Calculated properties

DFT-PBEsol gives PbGeSeO<sub>6</sub> (space group P312, trigonal) (+1.5% axial strain along [0001] at fixed cross-section) a calculated band gap of 1.63 eV.
PET-OMat-S (machine-learned potential) gives CsSn<sub>4</sub>Bi<sub>3</sub> (space group P4/mmm, tetragonal) (remark: without LO-TO splitting) a highest zone-center phonon frequency of 138 cm⁻¹.
rVV10 predicts that C<sub>10</sub>H<sub>10</sub>Cl<sub>4</sub>N<sub>2</sub>Pt (space group C2/m, monoclinic) (at a pressure of 1.5 GPa) (remark: doubtful) has a hole mass (harmonic mean over directions) of 4.058 m_e.
DFT (LDA) gives Y<sub>2</sub>CF<sub>2</sub> (space group P-3m1, trigonal) a calculated smallest direct gap of 1.163 eV.